Calculated properties

compound  space group  case  theory  remark  result
MgZn3O4  P-4m2  +4.5% uniaxial strain along [110], other dimensions held  PBEsol  doubtful  energy relative to the unstrained cell 12.14 meV/atom
Cu2NiO4  Imma  -1% biaxial strain in the (001) plane  MACE-MPA-0 (machine-learned potential)  doubtful: it relaxed to a cell whose proportions differ from the given one's by over 8%  energy relative to the unstrained cell 0.822 meV/atom; mean in-plane stress, positive in tension -1.309 GPa
magnesium niobate  P-421m  uniaxial strain ∥ [110]: +2.25%  MACE-MPA-0 (machine-learned potential)  -  energy relative to the unstrained cell 5.277 meV/atom; uniaxial stress, positive in tension 6.126 GPa
Ca3AsPO8  R3m  uniaxial strain ∥ [11-20]: +2%  PBEsol  -  energy relative to the unstrained cell 1.045 meV/atom; uniaxial stress, positive in tension 1.875 GPa
cubic ceria  -  uniaxial strain ∥ [110]: +2%  PET-OMat-S (machine-learned potential)  -  energy relative to the unstrained cell 2.472 meV/atom; uniaxial stress, positive in tension 2.849 GPa
Hf2SrBaO6  P4/mmm  under biaxial strain of +1% in the (110) plane  PBEsol  -  energy relative to the unstrained cell 2.746 meV/atom; mean in-plane stress, positive in tension 3.308 GPa
BaAu5  P6/mmm  +3% uniaxial strain along [1-100]  PET-OMAD-S (machine-learned potential)  -  energy relative to the unstrained cell 4.141 meV/atom; uniaxial stress, positive in tension 1.981 GPa
sidorenkite (MnNa3CPO7)  -  uniaxial strain ∥ [001]: +1%  MACE-MPA-0 (machine-learned potential)  -  energy relative to the unstrained cell 0.330 meV/atom; uniaxial stress, positive in tension 0.855 GPa